ScInS2 (space group P6_3/mmc, No. 194) by PBEsol => G_VRH 33.37 GPa, E_VRH 83.14 GPa, ΔE relative to R3m -14.76 meV atom⁻¹, Poisson's ratio νH in the Hill approximation 0.246, longitudinal sound velocity vl (polycrystalline) 4.775 km s⁻¹
CaZr2Co2 (space group I4/mmm) by PET-OMat-S (machine-learned potential) => G_VRH 30.55 GPa, E_VRH 81.89 GPa, C11 126.2 GPa, C12 79.14 GPa, C13 65.98 GPa, C33 103.0 GPa
MgTl2Se4 (space group R-3m, No. 166) by PET-OMAD-S+D3(BJ) (machine-learned potential) => G_VRH 12.70 GPa, E_VRH 34.42 GPa, C11 56.74 GPa, C12 40.17 GPa, C13 20.46 GPa, C33 81.39 GPa
ScHfCuZn (space group P4mm, No. 99) by PET-OMAD-S (machine-learned potential) => G_VRH 40.85 GPa, E_VRH 107.7 GPa, C11 127.4 GPa, C12 81.07 GPa, C13 86.00 GPa, C33 129.8 GPa
Sn3Si7 (space group I-4m2, No. 119) by SevenNet-l3i5 (machine-learned potential) => G_VRH 26.87 GPa, E_VRH 71.21 GPa, C11 109.4 GPa, C12 43.41 GPa, C13 51.82 GPa, C33 98.01 GPa
GaAl4N5 (space group Imm2) by SG4 => G_VRH 114.7 GPa, E_VRH 289.2 GPa, Poisson's ratio νH in the Hill approximation 0.261, calculated Vickers hardness (empirical relation) 17.32 GPa, longitudinal sound velocity vl (polycrystalline) 9.550 km s⁻¹
Sc4ZnCd3Sn4 (space group Imm2, No. 44) by PET-MAD-S 1.6 (machine-learned potential) => G_VRH 29.63 GPa, E_VRH 78.33 GPa, max. Γ phonon freq. (computed cell) 240.0 1/cm, Poisson's ratio νH in the Hill approximation 0.322, longitudinal sound velocity vl (polycrystalline) 4.055 km s⁻¹, polycrystalline transverse sound velocity 2.079 km s⁻¹
IrCuZn4 (space group P4/mmm, No. 123) by PET-OMAD-S (machine-learned potential) => G_VRH 22.39 GPa, E_VRH 62.66 GPa, C11 141.8 GPa, C12 80.25 GPa, C13 88.87 GPa, C33 134.4 GPa
B5P3Sb2 (space group R3m, No. 160) by PBEsol => G_VRH 108.3 GPa, E_VRH 256.2 GPa, C11 279.6 GPa, C12 69.33 GPa, C13 44.46 GPa, C33 335.6 GPa
LaTi2Ir3 (space group P4/mmm) by SevenNet-l3i5 (machine-learned potential) => G_VRH 26.71 GPa, E_VRH 76.04 GPa, C11 177.2 GPa, C12 153.8 GPa, C13 145.9 GPa, C33 265.9 GPa
SrCaNI (space group P6_3mc, No. 186) by PET-MAD-S 1.6 (machine-learned potential) => G_VRH 31.45 GPa, E_VRH 77.72 GPa, C11 97.26 GPa, C12 34.50 GPa, C13 20.81 GPa, C33 95.50 GPa
In4GaAsP4 (space group Imm2, No. 44) by PET-OMat-S (machine-learned potential) => G_VRH 32.34 GPa, E_VRH 81.98 GPa, Poisson's ratio νH in the Hill approximation 0.267, calculated Vickers hardness (empirical relation) 4.884 GPa, longitudinal sound velocity vl (polycrystalline) 4.669 km s⁻¹, polycrystalline transverse sound velocity 2.631 km s⁻¹